First-principles data

| Compound | Case | Method | Remark | Result |
|---|---|---|---|---|
| amorphous HfO2 with 6.7 OH/nm² | reaction C7H8N* + H* → toluidine at a full inhibitor layer of p-toluidine (bound by toluidine + OH* → C7H8N* + H2O; 4.2 per nm²), surface cell area 1.19 nm² | ωB97M-V//r2SCAN+rVV10 | r2SCAN+rVV10 missed its lab check on layers' densities and losses; one patch of a glass that a learned potential made | activation barrier 0.76 eV; reaction energy (to the adsorbed products) 0.31 eV; reaction energy (to the separated products) 1.72 eV; desorption energy of the gaseous product 1.41 eV |
| clean Rh(111) compared with amorphous HfO2 with an OH density of 6.7 nm⁻² | initial uptake of MoO2Cl2 with no inhibitor, p_precursor = 10 Pa | transition-state theory on rev-vdW-DF2//r2SCAN+rVV10 (no better than guessing on published processes) | this method missed its lab check on sticking probabilities; first steps on ideal surfaces, not a film's selectivity; one patch of a glass that a learned potential made; this approach missed its lab check on selectivity; uptake on Rh(111) may be too high | log10 of the uptake rate on Rh(111) over that on HfO2 (250 °C) 0.0; log10 of the uptake rate on Rh(111) over that on HfO2 (400 °C) 0.0 |
| clean Rh(111) | HfCl4 adsorbed on a full inhibitor layer of aniline (bound by aniline → C6H6N* + ½ H2; 3.0 per nm²), less one molecule per cell,, surface cell area 0.99 nm² | r2SCAN+rVV10 | r2SCAN+rVV10's magnetism here may be an artefact; the inhibitors move aside, over an unknown barrier | shortest distance from the molecule's Cl to the surface's Rh 2.44 Å; shortest distance from the molecule's Hf to an inhibitor's N 2.05 Å; height of the precursor's Hf above the undisturbed layer's top heavy atom 1.0 Å; net Bader charge of the adsorbed molecule -0.09 e |
| amorphous MoO3 with 4.1 OH per nm² (a model of molybdenum's native oxide), carrying the product of Ru(chd)(CO)3 → Ru(chd)(CO)2* + CO | reaction Ru(chd)(CO)2* + H2 → Ru(chd)(CO)2(H2) (which leaves the surface), 1.46 nm² cell | rev-vdW-DF2//r2SCAN+rVV10 | not checked against measurements; one patch of a glass that a learned potential made; the precursor's own reaction is doubtful | reaction energy (from the separated reactants to the separated products) 1.22 eV |
| H/Si0.5Ge0.5(100)-(2×1) (two H per dimer, one on each atom) | reaction Si-H* + MoO2Cl2 → Si-Cl* + MoHO2Cl, A = 1.22 nm², P = 10 Pa | transition-state theory on r2SCAN+rVV10 | this method missed its lab check on sticking probabilities; one random arrangement of the alloy; with estimated vibrations | log10 of the prefactor of the reaction from the adsorbed state in s⁻¹ (250 °C) 12.1; log10 of the rate constant of the reaction from the adsorbed state in s⁻¹ (250 °C) 3.3 |
| amorphous Ta2O5 with 4.7 OH/nm² | reaction O-H* + MoCl5 → O-MoCl4* + HCl at a full inhibitor layer of butanethiol (bound by BuSH + OH* → C4H9S* + H2O; 3.1 per nm²), A = 1.27 nm², P = 10 Pa | transition-state theory on r2SCAN+rVV10 | not checked against measurements; from a constrained structure, not a true saddle; one patch of a glass that a learned potential made; the reference layer relaxed to a lower form; the slab has a lower form; with estimated vibrations | log10 of the prefactor of the reaction from the adsorbed state in s⁻¹ (400 °C) 13.5 |
| disordered RuO2 layer on Ru(0001), with 3.8 OH per nm² (a model of ruthenium's native oxide) | reaction C6H6N* + H2 → aniline + H* at a full inhibitor layer of aniline (bound by aniline + OH* → C6H6N* + H2O; 3.8 per nm²), 1.57 nm² cell | r2SCAN+rVV10 | its electronic state is in doubt; one patch of a glass that a learned potential made | Bader charge of the reacting N atom at the transition state -1.12 e |
| bare C54-TiSi2(001) | reaction Ru(C6H6)(chd) → Ru(C6H6)* + chd* (Ru(C6H6)(chd) = (benzene)(1,3-cyclohexadiene)ruthenium), 1.57 nm² cell | RPBE//r2SCAN+rVV10 | r2SCAN+rVV10 missed its lab check on barriers; from a constrained structure, not a true saddle; the slab has a lower form | transition-state energy (relative to the separated reactants) -0.58 eV |